First-principles data

Ba4FeRuO8 [No. 65] by r2SCAN+U and HSE06 => vibrational frequency with the highest IR intensity 190 cm^-1, highest infrared intensity among the vibrational modes 2925 km/mol, combined IR intensity of all vibrational modes 15850 km/mol, highest polar LO phonon frequency 640 cm^-1
RhSiTe3 [R-3] by r2SCAN+rVV10 and r2SCAN => vibrational frequency with the highest IR intensity 362 cm^-1, highest infrared intensity among the vibrational modes 111 km/mol, combined IR intensity of all vibrational modes 161 km/mol, highest polar LO phonon frequency 364 cm^-1